Calculated properties

We ran PET-OMat-S (machine-learned potential) on a neutral N vacancy (site 6 of 8) in GaAl3N4 in Cm (32-atom cell, from the pure elements) and found that its formation energy is 4.13 eV. We ran GGA-PBE on a neutral Mn-site vacancy (VMn) (next to 6 Se) in rhombohedral ordered MnS0.25Se1.75 in No. 146 (24-atom simulation cell, with respect to the elemental phases) and found that its formation energy is 0.97 eV.